Computed values

When a N$_{\mathrm{O}}$ center (site 8 of 8) in ordered Ta$_{1.5}$Nb$_{0.5}$O$_5$ (Cm) (doped with 10% nitrogen) is calculated with TASK, the net μ$_{spin}$ per cell is 1 Bohr magnetons and the maximum local spin moment is 0.603 Bohr magnetons.
When Sr2In3GaO8 (R-3m) is calculated with GGA-PBEsol, the ε(0) is 10.9.
We ran GGA-PBEsol on a (10$\bar{1}$0) slab of Zr$_6$AlAs$_2$ (thickness: approx. 13 Å, indexing: ordered cell, substitution: Hf for outermost Zr) and found that its electronic density of states near the Fermi level (within about 0.2 eV) is 0.967 states/eV per atom.
When BaAuGa$_2$ (R$\bar{3}$m) is calculated with TM (remark: doubtful: it includes the strain energy of another functional's geometry), the E$_{form}$ is -0.46 eV/atom.
We ran PBEsol+D3 on InAlS$_2$Se (Cmc2$_1$) (remark: doubtful: it includes the strain energy of another functional's geometry) and found that its E$_{form}$ is -0.83 eV/atom.
We ran DFT-LDA on the (100) surface of Ni3Sb (I4/mmm) (3.7 Å film) and found that its vacuum work function is 4.65 eV.
When a Mn$_{\mathrm{Fe}}$ center in RbFe$_2$Te$_3$ (C222$_1$) (1 out of 8) is calculated with GGA-PBEsol, the electronic density of states near the Fermi level (within about 0.4 eV) is 0.666 states/eV per atom, the spin polarisation near the Fermi level is 6.58 %, the net μ$_{spin}$ per cell is 0.186 Bohr magnetons and the maximum local spin moment is 3.088 Bohr magnetons.
When Sb substituting for Mn in Li2MnSnSe4 (I-4) (1 in 4) is calculated with r2SCAN meta-GGA (remark: doubtful: the moment doesn't fit the electron count, so bands are partly filled on this k-mesh), the calculated largest energy gap near the Fermi level is 0.915 eV and the calculated gap between the highest occupied and lowest unoccupied levels is 0.000 eV. When undoped Li2MnSnSe4 (orthorhombic) is measured, the band gap is 2.03 eV.
We ran GGA-PBEsol on Na4Cd4As3P (P-43m) and found that its theoretical density is 4.902 g/cm^3, its average nearest-neighbour interatomic distance is 2.780 angstrom, its lattice parameter a is 6.464 angstrom, its mean nearest-neighbour (NN) distance of arsenic for a coordination number of 8 is 2.808 angstrom and its mean nearest-neighbour (NN) distance of phosphorus for a coordination number of 8 is 2.771 angstrom.
When a (111) slab of cubic titanium trialuminide (6.8 Å thick) is calculated with r2SCAN meta-GGA, the E$_{surf}$ is 1.19 J/m^2.
We ran GGA-PBEsol on a Ca$_{\mathrm{Mg}}$ center in MgZrRhZn (F$\bar{4}$3m) (1 out of 8) and found that its electronic density of states near the Fermi level (within about 0.4 eV) is 0.635 states/eV per atom.
We ran HSE06 hybrid DFT on a (110) slab of BaLa$_8$Ir$_4$ (C2/m) (12.3 Å thick) (remark: doubtful: it includes the strain energy of another functional's geometry) and found that its E$_{surf}$ is 0.81 J/m^2.